DFT results

r2SCAN meta-GGA run on amorphous InGaZnO4 (cooled at 270 K/ps), O atom (bonded to 1 In, 2 Ga and 1 Zn; 3.40 Å from the defect) at interstitial H (charge -1; as H on metal; nearest metals Ga at 1.7 Å, Zn at 1.8 Å, Zn at 2.6 Å, In at 3.0 Å and Ga at 3.1 Å) (remark: such values missed their lab check; a learned potential made the glass; usually not the lowest form at this charge) finished: NQCC C_Q for ¹⁷O = 0.94 MHz, EFG asymmetry parameter η = 0.79